Calculated properties

DFT-HSE06 gives trigonal Rb₆OTe₂ (P3̄m1, trigonal) (remark: doubtful) a directional harmonic mean hole mass ⟨1/m_h*⟩⁻¹ of 1.044 mₑ.
HISS gives monoclinic Sr₄Au₂AsP (P2/m, monoclinic) (remark: doubtful) a directional harmonic mean hole mass ⟨1/m_h*⟩⁻¹ of 0.750 mₑ.
BLYP predicts that orthorhombic LuGeNO₂ (Imma, orthorhombic) has a directional harmonic mean hole mass ⟨1/m_h*⟩⁻¹ of 0.711 mₑ.
DFT-r2SCAN gives HgZn4SSe4 (R3m) a directional harmonic mean hole mass ⟨1/m_h*⟩⁻¹ of 0.316 mₑ.
DFT-PBEsol predicts that InTlAl3Sb5 (Imm2) (remark: doubtful: the gap is so narrow that the bands may be inverted) has a directional harmonic mean hole mass ⟨1/m_h*⟩⁻¹ of 0.050 mₑ.
HISS gives rhombohedral AgCuF₆ (R3̄, rhombohedral) a directional harmonic mean hole mass ⟨1/m_h*⟩⁻¹ of 1.149 mₑ, a VRH shear modulus G of 34.85 GPa, a modulus of elasticity (Hill average) of 76.17 GPa, an elastic stiffness constant C11 of 68.00 GPa, an elastic stiffness constant C12 of -14.78 GPa and an elastic stiffness constant C13 of 29.73 GPa.
DFT-PBEsol gives Ag3HfF7 (Cm) (remark: doubtful) a directional harmonic mean hole mass ⟨1/m_h*⟩⁻¹ of 5.615 mₑ.
r2SCAN+rVV10 predicts that MgGa2SeSTe2 (P1) has a directional harmonic mean hole mass ⟨1/m_h*⟩⁻¹ of 0.349 mₑ.